First-principles data

With r²SCAN, we obtain for rhodium diantimonide (Pa3̄, #205) a ΔE_f of -0.4 eV atom⁻¹. Calculations on antimony trioxide (I4̄3m, #217) with GGA-PBE yield a ρ of 3.05 g/cm3, an energy relative to the most stable decomposition products of 74 meV per atom and a cohesive energy E_c of 4.16 eV atom⁻¹. As measured, Sb2O3 (phase not stated) has a density of 5.5 g/cm³ and a cohesive energy of 4.14 eV per atom (heats of formation).